Calculated properties

PBEsol on HSE06 bands + spin-orbit coupling run on Al2PSb [P-4m2], -0.75% uniaxial strain along [001] finished: average hole mobility perpendicular to the stress at 300 K = 712.3 cm2/V·s